Simulation summary

According to r2SCAN on r2SCAN+rVV10 geometries, intact adsorbed tBuOH on Ru(0001)-(2×2) with 0.25 ML of O in hcp sites (coverage 0.99 × 10¹⁴ cm⁻²) has a work function Φ of the adsorbate/substrate system of 4.20 eV.